Calculated properties

monoclinic O2Zr, Mg-vacancy pair (Mg_Zr–V_O), charge -1, spin 1/2, on the O site with 3 Zr at a mean 2.09 Å, about C1 symmetry, nucleus: Zr with 6 O at 2.04 to 2.26 Å, with the most spin by DD-PBE0 on HSE06 geometries (remark: not checked against measurements) => ⁹¹Zr quadrupole coupling constant CQ -48.2 MHz